Simulation summary

Task: estimate the PBEsol ΔSCF on r2SCAN+rVV10 geometries result for a surface Zr atom (bonded to 6 O, and to O of the adsorbate; 1.7 Å below the adsorbate-free surface's top heavy atom; one of 2 alike) beside the adsorbed product of the step OH* + CF3COOH → O2CCF3* + H2O on hydroxyl-covered monoclinic ZrO2(-111) with a bridging OH density of 4.5 × 10¹⁴ cm⁻² (adsorbate coverage of 0.75 per nm²) (remark: its lab check passed, but had no case like this; the product may have lower forms; less sure for a transition metal in a compound).
Answer: Zr 3d5/2 CLS relative to the substrate component 0.13 eV